Compound & Space group & Method & Result \\
\hline
Hf5In2Al & #139 & r2SCAN meta-GGA & interband ε_2 at 3 eV 15; interband ε_2 at 5 eV 11 \\
SrRhSn & C2/m & r2SCAN meta-GGA & interband ε_2 at 0.5 eV 33; interband ε_2 at 0.75 eV 26; interband ε_2 at 1 eV 22; interband ε_2 at 1.25 eV 22; interband ε_2 at 1.5 eV 19; interband ε_2 at 2 eV 16 \\
SrPd4Ag8 & I4/mmm & r2SCAN meta-GGA & interband ε_2 at 3 eV 8.6; interband ε_2 at 5 eV 3.7 \\
Ti4PdAu & #123 & r2SCAN meta-GGA & interband ε_2 at 3 eV 12; interband ε_2 at 5 eV 8.9 \\
CaPd6Sb & #123 & r2SCAN meta-GGA & interband ε_2 at 3 eV 12; interband ε_2 at 5 eV 6.7 \\
Pd3Pt2In4 & #12 & r2SCAN meta-GGA & interband ε_2 at 3 eV 10; interband ε_2 at 5 eV 7.8 \\
Ga3Sn & #139 & r2SCAN meta-GGA & interband ε_2 at 3 eV 6.8; interband ε_2 at 5 eV 1.3 \\
ordered Hf0.75Zr0.25Al2 & #160 & r2SCAN meta-GGA & interband ε_2 at 0.5 eV 69; interband ε_2 at 0.75 eV 46; interband ε_2 at 1 eV 32; interband ε_2 at 1.25 eV 30; interband ε_2 at 1.5 eV 32; interband ε_2 at 2 eV 31 \\
LiCrAl6 & P4/mmm & r2SCAN meta-GGA & interband ε_2 at 3 eV 24; interband ε_2 at 5 eV 7.1 \\
Hf3Cu4 & #139 & r2SCAN meta-GGA & interband ε_2 at 0.5 eV 30; interband ε_2 at 0.75 eV 24; interband ε_2 at 1 eV 20; interband ε_2 at 1.25 eV 21; interband ε_2 at 1.5 eV 24; interband ε_2 at 2 eV 23 \\
ZrZnIn & #12 & r2SCAN meta-GGA & interband ε_2 at 0.5 eV 41; interband ε_2 at 0.75 eV 37; interband ε_2 at 1 eV 22; interband ε_2 at 1.25 eV 20; interband ε_2 at 1.5 eV 22; interband ε_2 at 2 eV 16 \\
Ca2AgGeSi2 & #69 & r2SCAN meta-GGA & interband ε_2 at 0.5 eV 8.0; interband ε_2 at 0.75 eV 11; interband ε_2 at 1 eV 19; interband ε_2 at 1.25 eV 13; interband ε_2 at 1.5 eV 9.1; interband ε_2 at 2 eV 13 \\
Sc6RuIr5 & #65 & r2SCAN meta-GGA & interband ε_2 at 3 eV 8.0; interband ε_2 at 5 eV 20 \\
V6BP2 & #189 & r2SCAN meta-GGA & interband ε_2 at 0.5 eV 87; interband ε_2 at 0.75 eV 46; interband ε_2 at 1 eV 42; interband ε_2 at 1.25 eV 39; interband ε_2 at 1.5 eV 42; interband ε_2 at 2 eV 28 \\
Ag2BiO3 & #52 & r2SCAN meta-GGA & interband ε_2 at 0.5 eV 13; interband ε_2 at 0.75 eV 8.3; interband ε_2 at 1 eV 8.4; interband ε_2 at 1.25 eV 6.1; interband ε_2 at 1.5 eV 4.2; interband ε_2 at 2 eV 3.5 \\
Fe15Co & Pm-3m & r2SCAN meta-GGA & interband ε_2 at 3 eV 15; interband ε_2 at 5 eV 6.0 \\